Computed values

compound; symmetry; theory; result
C10H16Br2N2O2S; P-1; r²SCAN+rVV10; "distance between the nearest carbon and hydrogen atoms 1.08 Å; distance between the nearest carbon and oxygen atoms 1.23 Å; distance between the nearest carbon and nitrogen atoms 1.35 Å; distance between the nearest carbon and sulfur atoms 1.81 Å; distance between the nearest carbon and bromine atoms 1.97 Å; distance between the nearest hydrogen and bromine atoms 2.51 Å"
YIrGa3; P21/m; r2SCAN meta-GGA; "distance between the nearest iridium and gallium atoms 2.49 Å; distance between the nearest yttrium and gallium atoms 2.97 Å"